Computed values

crystal, space group, system, functional, remark, result, experiment
rhombohedral carbon (C), R-3m, "substitutional Sb atom, 1-in-32 doping, with +0.5% equibiaxial strain parallel to (111)", GGA-PBE, doubtful: it includes the strain energy of another functional's geometry, substitution energy 15.59 eV, -
Sb2Se3, Pnma, -, PBE0@PBE, -, computed band gap 1.82 eV, "band gap = 1.16 eV (indirect, optical absorption threshold)"
monoclinic lithium gallium aluminum oxide Li2GaAlO4 (010) surface, C2/m, 4.3 Å thin film, MACE-MPA-0 (machine-learned potential), -, surface energy 1.77 J/m2, -
tetragonal Al3 As4 Ga2 P1 (100) surface, I-4m2, 8.0 Å thin film, GGA-PBE, -, computed smallest direct gap 1.598 eV, -
α-iron (111) surface, -, 4.8 Å thin film, GGA-PBEsol, -, surface energy 3.21 J/m2, Fe (Im-3m): mean surface energy = 1.95 J/m² (in ultra high vacuum or helium)
L10 PdPt, P4/mmm, "(101) surface, 9.1 Å film", GGA-PBEsol, doubtful: it includes the strain energy of another functional's geometry, surface energy 1.83 J/m2, -
L12 FeNi3, Pm-3m, "(111) surface, 8.1 Å film", GGA-PBEsol, -, magnetic moment 1.17 μ_B/atom, -
monoclinic Br1 Cl5 La2, Pm, -, GGA-PBEsol, -, computed band gap 3.65 eV, -
tetragonal cesium palladium iodide Cs2PdI6 (100) surface, I4/mmm, 9.2 Å thin film, r²SCAN, -, IP 6.12 eV, -
anatase titanium dioxide (110) surface, -, 4.0 Å thin film, Buckingham (force field), -, surface energy 2.25 J/m2, "TiO2 (anatase, I41/amd): mean surface energy = 0.74 J/m² (anhydrous surface)"
TaTe4, P4/mcc, "(110) surface, 9.4 Å film", GGA-PBEsol, doubtful: it includes the strain energy of another functional's geometry, surface energy 0.21 J/m2, -
tetragonal As2 S2 Se1, I4_1md, -, rev-vdW-DF2, -, electron band mass 1.03 mₑ, -
TaMoSe4, Cm, "sheet, 2 layers", r²SCAN, -, work function 5.63 eV, -
orthorhombic yttrium vanadium silicide YVSi2, Pmc2_1, -, SevenNet-l3i5 (machine-learned potential), -, volume per atom 17.9 Å³ per atom, -
hcp potassium (0001) surface, -, 15.6 Å thin film, PBE+D3(BJ), -, work function 2.40 eV, K (Im-3m): work function = 2.2 eV (value at 0 K)
orthorhombic strontium stannate (001) surface, Pnma, 8.7 Å thin film, HSE06@PBE, -, electron affinity (EA) 4.58 eV, -